monoclinic MgZn2O3 in Cc by r2SCAN meta-GGA (remark: signs depend on the cell's orientation) -> Pockels coefficient (r23) 1.16 pm/V, Pockels coefficient (r42) 1.09 pm/V, Pockels coefficient (r31) 0.05 pm/V, Pockels coefficient (r53) -0.02 pm/V
CoFeF4 in P21/c by r2SCAN+U -> mean on site force constant (Co) 208 N/m, mean on site force constant (Fe) 192 N/m, mean on site force constant (F) 111 N/m
Al2O3 in C2/m by r2SCAN meta-GGA -> vibrational free energy (50 K) 91 meV/atom, vibrational free energy (100 K) 91 meV/atom, vibrational free energy (200 K) 86 meV/atom, vibrational free energy (298 K) 76 meV/atom, vibrational free energy (600 K) 15 meV/atom, vibrational free energy (1000 K) -119 meV/atom
orthorhombic KF·2H2O in Pmc21 by r2SCAN and r2SCAN+rVV10 (remark: signs depend on the cell's orientation) -> Pockels coefficient (r23) 0.70 pm/V, Pockels coefficient (r42) 0.48 pm/V, Pockels coefficient (r33) -0.42 pm/V, Pockels coefficient (r51) -0.27 pm/V, Pockels coefficient (r13) -0.18 pm/V
Sr5Ga6O14 in P21/c, at 300 K by r2SCAN meta-GGA -> median free path (heat carriers) 10 nm, median speed (heat carriers) 2.3 km/s, median lifetime (heat carriers) 4.6 ps
tetragonal Y2Pd2In in P4/mbm by r2SCAN meta-GGA -> mean phonon frequency (Y) 125 cm-1, mean phonon frequency (Pd) 100 cm-1, mean phonon frequency (In) 89 cm-1
hexagonal WMo3Se8 in P-6m2, absolute temperature 300 K by r2SCAN+rVV10 -> lattice thermal conductivity 34 W/(m K), isotopically pure lattice thermal conductivity 37 W/(m K), lattice thermal conductivity in 100 nm grains 15 W/(m K), lattice thermal diffusivity 18 mm²/s, isochoric heat capacity 1.84 MJ/(m³ K), heat capacity weighted anharmonic linewidth percent of frequency 0.27
monoclinic K3NbO(HF2)F5 in C2/c by r2SCAN meta-GGA (remark: has imaginary modes) -> most imaginary phonon frequency -47 cm-1, highest phonon frequency 1710 cm-1, highest longitudinal phonon frequency at gamma 1710 cm-1
baddeleyite-type HfO2 by r2SCAN meta-GGA -> static permittivity 18; vs expt.: static permittivity 18 (monoclinic, 298 K, approximate)
tetragonal Zr2PdCu3In2 in P-4m2 by r2SCAN meta-GGA -> electron phonon coupling lambda 0.23, three lowest branches share of lambda 30 %, superconducting temperature 0.00 K, superconducting temperature anisotropic 0.00 K, Sommerfeld coefficient with phonon enhancement 5.3 mJ/(K² mol of formula units), states of both spins at Fermi level 0.23 per eV per atom
BaZn2Sn2 in P4/nmm by r2SCAN meta-GGA -> mean linear thermal expansion (100 K) 14.9 ppm/K, mean linear thermal expansion (200 K) 17.5 ppm/K, mean linear thermal expansion (300 K) 18.1 ppm/K, mean linear thermal expansion (400 K) 18.3 ppm/K, mean linear thermal expansion (500 K) 18.4 ppm/K, mean linear thermal expansion (700 K) 18.6 ppm/K
CsCl-type TiFe by HSE06 with spin–orbit coupling -> undoped carriers of each sign (300 K) 1.6e+21 per cm³, undoped carriers of each sign (600 K) 1.6e+21 per cm³, undoped carriers of each sign (900 K) 1.7e+21 per cm³